Simulation summary

CsBr2 (space group C2/m) | r2SCAN | avg. NN distance at the Cs site (9 neighbors) 3.808 Å